Simulation summary

We ran PET-MAD-S 1.6 (machine-learned potential) on AuAgCl6 (R-3) and found that its G_VRH is 11.28 GPa, its isotropic Young's modulus in the Voigt–Reuss–Hill (VRH) scheme is 28.74 GPa, its stiffness matrix element C11 is 30.82 GPa, its stiffness matrix element C12 is 6.79 GPa, its stiffness matrix element C13 is 21.30 GPa and its stiffness matrix element C33 is 52.97 GPa. When AlIn3As2P2 (Fmm2, orthorhombic) is calculated with DFT (r2SCAN), the G_VRH is 35.33 GPa, the isotropic Young's modulus in the Voigt–Reuss–Hill (VRH) scheme is 90.30 GPa, the ν (Hill average) is 0.278, the HV (empirical estimate) is 5.335 GPa and the polycrystalline P-wave velocity is 4.924 km s⁻¹.